With PBE0-D3(BJ)//ωB97X-D3(BJ), we obtain for the splitting of a free TiOCl molecule into neutral TiCl and O fragments (remark: not checked against measurements) a D_0 of 6.74 eV.
With RPBE-D3//r²SCAN+rVV10, we obtain for SF6 adsorbed on amorphous Si3N4 with 4.3 NH2 and 4.3 NH per nm² (coverage 0.86 per nm², intact) (remark: not checked against measurements; one small patch, and a learned potential made the glass; the surface is metastable, as it has a lower form) a binding energy to the surface (negative if bound) of -0.26 eV.
With HSE06 on r²SCAN geometries, we obtain for a Zn atom (bonded to 4 O; 3.92 Å from the defect) at an O vacancy holding two H (charge 0; as two H on metals; the missing O was bonded to 4 In; nearest metals In at 2.3 Å, In at 2.6 Å, In at 2.6 Å, In at 2.8 Å and Zn at 3.0 Å) in amorphous ternary oxide containing indium and zinc in a mole ratio of 1 to 2 (remark: such values missed their lab check; a learned potential made the glass; the sign means little, as η is near 1) a ⁶⁷Zn NMR quadrupolar coupling parameter C_Q of 15.9 MHz.
With r2SCAN, we obtain for hcp Ru asymmetric 86° GB (8 -9 1 5)/(4 -3 -1 -15) with interstitial O (site 89 of 143, sorted from most to least stable with an ML potential, 0.97 solute atoms nm⁻²) (remark: may depend on the cell's size) a shortest O–Ru interatomic distance of 1.91 Å, a Bader charge on the oxygen solute of -0.99 e and an O solute Voronoi volume of 10.6 Å3.